Computed values

When an O atom (bonded to 1 In, 1 Ga and 1 Zn; 3.01 Å from the defect) at interstitial H (charge -1; as H on metal; nearest metals Ga at 1.7 Å, Zn at 1.7 Å, Ga at 3.0 Å, In at 3.3 Å and Ga at 3.4 Å) in InGaZnO₄ (amorphous) is calculated with r²SCAN (remark: not checked against measurements; a learned potential made the glass; the structure isn't a minimum in HSE06; usually not the lowest form at this charge; without the cell's charged background, about 0.2 eV higher per unit of positive charge; with the core hole its sign may differ), the initial-state O 1s binding-energy shift (relative to its element's mean in the defect-free film) is -0.10 eV and the initial-state O 1s binding-energy shift (relative to the same atom without the defect) is 0.28 eV.